| Crystal | Case | Theory | Residual Hf vacancy count | Residual O vacancy count | Residual misplaced atom count (interstitial, shifted or anti-site) | Number of same-species replacements | Final displacement of the primary knock-on atom [angstrom] |
|---|---|---|---|---|---|---|---|
| HfO2 (hafnium oxide) | Hf recoil, monoclinic (baddeleyite), β = 99° with a < b < c, 7-coordinated by O, N = 192, T = 0 K, recoil direction d = [0.39 -0.19 -1], 57° from the direction to a bonded neighbour, 1.2 Å miss distance from the O atom 3.5 Å ahead, one trajectory, recoil energy 42.8 eV | r²SCAN molecular dynamics | 0.00 | 0.00 | 1 | 0.00 | 0.0 |